Compound	Space group	Theory	Result
Sb2OSeS	C2/m	DFT-HSE06	theoretical smallest direct band-gap energy Eg,dir 1.64 eV
K2AlF5	P4/mmm	DD-RSH-CAM	theoretical VBM–CBM gap 13.73 eV